According to r2SCAN+rVV10, the reaction Si-F + HF → Si-F + HF of one molecule with one Si-F bond in fluorosilicate glass (SiOF) with 7% F (modelled as Si36F8O68) (at one 1.59 Å bond picked as typical, with the attacked Si bonded to 1 F and 3 O, and the leaving F to 1 Si, at the transition state) (remark: the glass is a bond-switching model) has a partial charge of the attacked silicon from Bader analysis of 3.26 e, a QTAIM charge of the leaving F atom of -0.79 e, a net Bader charge on the reacting molecule's F of -0.80 e and a q_Bader(transferred H) of 0.73 e.
According to r2SCAN+rVV10, the reaction Si-N + H2O → Si-OH + H-N of one molecule with one Si-N bond in non-crystalline SiBCN with 8 atom % H (represented by Si28B24N54C8H10) (at one 1.86 Å bond picked for a low transition state, with the attacked Si bonded to 3 N and 1 C, and the leaving N to 3 Si at angles of 107° and 119° to the bond, with the molecule beside it, before it reacts) (remark: the glass is a bond-switching model) has a partial charge of the attacked silicon from Bader analysis of 2.96 e, a QTAIM charge of the leaving N atom of -2.25 e, a net Bader charge on the reacting molecule's O of -1.38 e and a q_Bader(transferred H) of 0.65 e.
At the r2SCAN+rVV10 level, the reaction Si-N + HCl → Si-Cl + H-N of one molecule with one Si-N bond in Si3N4 glass (in the reaction product formed at one typical 1.8 Å bond, where the attacked Si had 4 N ligands and the departing N bound 3 Si at 100° and 135° to that bond) (remark: a learned potential made the glass; other bonds change too; the molecule splits at another bond first) shows a partial charge of the attacked silicon from Bader analysis of 3.02 e, a QTAIM charge of the leaving N atom of -1.97 e, a net Bader charge on the reacting molecule's Cl of -0.79 e and a q_Bader(transferred H) of 0.44 e.
At the r2SCAN+rVV10 level, the reaction Si-CH3 + H2 → Si-H + CH4 of one molecule with one Si-CH3 bond in Si27C18O45H54 model of organosilicate glass (SiCOH) with a methyl-to-silicon ratio of 2:3 (unreacted molecule beside one 1.83 Å bond chosen for a low-energy saddle point, where the attacked Si has 3 O and 1 C neighbours and the leaving C has 3 H and 1 Si, its other bonds lying at 110°, 111° and 113° to this one) (remark: the glass is a bond-switching model) shows a partial charge of the attacked silicon from Bader analysis of 3.15 e, a QTAIM charge of the leaving C atom of -0.76 e, a Bader charge on the attacking H atom of the molecule of 0.00 e and a q_Bader(transferred H) of 0.00 e.
At the r2SCAN+rVV10 level, the reaction Si-C + H2O → Si-OH + H-C of one molecule with one Si-C bond in amorphous organosilicate dielectric (SiCOH) with a CH2 bridge fraction of 0.25 (model composition Si32C16O48H32) (for a single bond of 1.86 Å chosen as representative, the attacked Si having 2 O and 2 C nearest neighbours and the leaving C having 2 H and 2 Si at 108°, 110° and 118° to the bond, before the molecule is introduced) (remark: the glass is a bond-switching model) shows a partial charge of the attacked silicon from Bader analysis of 3.04 e and a QTAIM charge of the leaving C atom of -1.41 e.
According to r2SCAN+rVV10, the reaction Si-C + H2 → Si-H + H-C of one molecule with one Si-C bond in hydrogenated amorphous silicon carbide (SiC:H) with 42% H (modelled as Si40C44H60) (at one 1.94 Å bond picked for a low transition state, with the attacked Si bonded to 3 C and 1 Si, and the leaving C to 1 H and 3 Si at angles of 105°, 111° and 112° to the bond, with the molecule beside it, before it reacts) (remark: the glass is a bond-switching model) has a partial charge of the attacked silicon from Bader analysis of 2.34 e, a QTAIM charge of the leaving C atom of -2.01 e, a Bader charge on the attacking H atom of the molecule of -0.04 e and a q_Bader(transferred H) of 0.01 e.
At the r2SCAN+rVV10 level, the reaction Si-N + HBr → Si-Br + H-N of one molecule with one Si-N bond in hydrogenated silicon nitride glass (SiN:H, H atomic fraction 20%) represented by Si44N62H26 (at one 1.79 Å bond picked for a low product and as typical, with the attacked Si bonded to 1 H and 3 N, and the leaving N to 1 H and 2 Si at angles of 109° and 136° to the bond, in the product) (remark: the glass is a bond-switching model; the molecule falls apart with no barrier) shows a partial charge of the attacked silicon from Bader analysis of 2.88 e, a QTAIM charge of the leaving N atom of -1.58 e, a net Bader charge on the reacting molecule's Br of -0.70 e and a q_Bader(transferred H) of 0.44 e.
At the r2SCAN+rVV10 level, the reaction Si-Si + H2O → Si-OH + H-Si of one molecule with one Si-Si bond in a-SiOₓ (x = 1.5, Si44O66 model) (at one 2.33 Å bond picked as typical, with the attacked Si bonded to 3 O and 1 Si, and the leaving Si to 1 O and 3 Si at angles of 104°, 108° and 114° to the bond, in the product) (remark: the glass is a bond-switching model) shows a partial charge of the attacked silicon from Bader analysis of 3.26 e, a QTAIM charge of the leaving Si atom of 1.76 e, a net Bader charge on the reacting molecule's O of -1.51 e and a q_Bader(transferred H) of -0.66 e.
According to r2SCAN+rVV10, the reaction Si-N + HBr → Si-Br + H-N of one molecule with one Si-N bond in hydrogenated amorphous silicon carbonitride (SiCN:H) with 39% H (modelled as Si36N22C28H54) (at one 1.76 Å bond picked for a low transition state, with the attacked Si bonded to 1 H, 1 N and 2 C, and the leaving N to 3 Si at angles of 112° and 128° to the bond, at the transition state) (remark: the glass is a bond-switching model; a higher saddle may lie on the way) has a partial charge of the attacked silicon from Bader analysis of 2.65 e, a QTAIM charge of the leaving N atom of -2.03 e, a net Bader charge on the reacting molecule's Br of -0.64 e and a q_Bader(transferred H) of 0.47 e.
At the r2SCAN+rVV10 level, the reaction Si-O + H2O → Si-OH + H-O of one molecule with one Si-O bond in organosilicate glass (SiCOH) with CH3/Si = 1 (Si22C22O33H66 model) (transition state of attack on Si bonded to 3 O and 1 C at one representative 1.63 Å bond, displacing O bonded to 2 Si at 130° to that bond) (remark: the glass is a bond-switching model) shows a partial charge of the attacked silicon from Bader analysis of 3.17 e, a QTAIM charge of the leaving O atom of -1.56 e, a net Bader charge on the reacting molecule's O of -1.42 e and a q_Bader(transferred H) of 0.66 e.
At the r2SCAN+rVV10 level, the reaction Si-N + NH3 → Si-NH2 + H-N of one molecule with one Si-N bond in silicon-rich hydrogenated amorphous silicon nitride (SiN:H) with 13% H (modelled as Si52N56H16) (at one 1.83 Å bond picked for a low product, with the attacked Si bonded to 3 N and 1 Si, and the leaving N to 3 Si at angles of 114° and 125° to the bond, in the product) (remark: the glass is a bond-switching model) shows a partial charge of the attacked silicon from Bader analysis of 2.32 e, a QTAIM charge of the leaving N atom of -1.97 e, a net Bader charge on the reacting molecule's N of -1.64 e and a q_Bader(transferred H) of 0.41 e.
At the r2SCAN+rVV10 level, the reaction Si-O + H2O → Si-OH + H-O of one molecule with one Si-O bond in amorphous SiO2 (at one 1.63 Å bond picked as typical, with the attacked Si bonded to 4 O, and the leaving O to 2 Si at an angle of 142° to the bond, with the molecule beside it, before it reacts) (remark: a learned potential made the glass) shows a partial charge of the attacked silicon from Bader analysis of 3.28 e, a QTAIM charge of the leaving O atom of -1.63 e, a net Bader charge on the reacting molecule's O of -1.23 e and a q_Bader(transferred H) of 0.62 e.